Simulation summary

## PdAgO₂ (Pmmm)
hybrid DFT (HSE06) results
minimum optical phonon frequency ω_min at the Γ point (imaginary modes negative): 122.7 cm⁻¹

## CdI2-type SiS₂ (P-3m1)
r2SCAN+D3(BJ) results
minimum optical phonon frequency ω_min at the Γ point (imaginary modes negative): 241.5 cm⁻¹
average κ_L at 300 K: 25.59 W/m·K
κ_L (⊥ c, 300 K): 37.04 W/m·K
c-axis phonon thermal conductivity κ_ph at T = 300 K: 2.701 W/m·K
isotopically pure lattice thermal conductivity κ_pure at 300 K, averaged over x, y and z: 25.96 W/m·K

## Zn₆Se₅O (Pm), on the lattice of Zn6S5O
SevenNet-0 (machine-learned potential) results
minimum optical phonon frequency ω_min at the Γ point (imaginary modes negative): 32.48 cm⁻¹

## Sr2MnO3 (Immm)
SevenNet-0 (machine-learned potential) results
minimum optical phonon frequency ω_min at the Γ point (imaginary modes negative): 71.27 cm⁻¹

## PbCdSnS₃ (P3m1), -1.5% biaxial strain in the (0001) plane
DFT (PBEsol) results
minimum optical phonon frequency ω_min at the Γ point (imaginary modes negative): 56.27 cm⁻¹

## Al₄As₂PSb (I-4), on the lattice of Ga4As2PSb
GFN1-xTB (tight binding) results
minimum optical phonon frequency ω_min at the Γ point (imaginary modes negative): 71.05 cm⁻¹

## Si₅C₃ (R3m), -2% uniaxial strain along [0001]
DFT (r2SCAN) results
minimum optical phonon frequency ω_min at the Γ point (imaginary modes negative): 106.0 cm⁻¹

## AgAlSe₂ (P3m1), -1.5% uniaxial strain along [1-100]
hybrid DFT (HSE06) results
minimum optical phonon frequency ω_min at the Γ point (imaginary modes negative): 37.10 cm⁻¹

## Ba₂HfS₄ (I4/mmm), -1.5% biaxial strain in the (001) plane
DFT (PBEsol) results
minimum optical phonon frequency ω_min at the Γ point (imaginary modes negative): 17.11 cm⁻¹

## Pb4Zn2Se3Te3 (Cm), on the lattice of Pb4Cd2Se3Te3
DFT (PBEsol) results
minimum optical phonon frequency ω_min at the Γ point (imaginary modes negative): -26.11 cm⁻¹

## Ba₂ScAgO₄ (P4/mmm)
DFT (PBEsol) results
minimum optical phonon frequency ω_min at the Γ point (imaginary modes negative): 76.48 cm⁻¹
average electronic part of the relative permittivity: 4.915
average κ_L at 300 K: 2.779 W/m·K
κ_L (⊥ c, 300 K): 3.064 W/m·K
c-axis phonon thermal conductivity κ_ph at T = 300 K: 2.208 W/m·K
isotopically pure lattice thermal conductivity κ_pure at 300 K, averaged over x, y and z: 2.782 W/m·K

## Fr₆Se₂IBr (P-6m2), +2% biaxial strain in the (0001) plane, other dimensions held
DFT (r2SCAN) results
minimum optical phonon frequency ω_min at the Γ point (imaginary modes negative): -31.06 cm⁻¹
average electronic part of the relative permittivity: 3.078
isotropically averaged refractive index n(λ → ∞): 1.754

## SrCuGe (P6₃/mmc), +1.6% biaxial strain in the (11-20) plane
BEEF-vdW results
minimum optical phonon frequency ω_min at the Γ point (imaginary modes negative): 61.98 cm⁻¹

## TaNb₃C₂P₂ (P3m1)
PET-OMat-S (machine-learned potential) results
minimum optical phonon frequency ω_min at the Γ point (imaginary modes negative): 104.0 cm⁻¹

## LaIr2 (Fd-3m)
optB88-vdW results
minimum optical phonon frequency ω_min at the Γ point (imaginary modes negative): 51.17 cm⁻¹

## Ag2NaInI4 (P2/m)
DFT (PBEsol) results
minimum optical phonon frequency ω_min at the Γ point (imaginary modes negative): 19.65 cm⁻¹
average electronic part of the relative permittivity: 7.275
isotropically averaged refractive index n(λ → ∞): 2.697